Q: What does r²SCAN give for Ni₂Pt₃ (P4/m)?
A: The formation energy is -0.1 eV/atom.

Q: What does r²SCAN give for the HfW₄C₅ (10-12) surface (P6₃/mmc)?
A: The surface energy is 3.3 J/m2.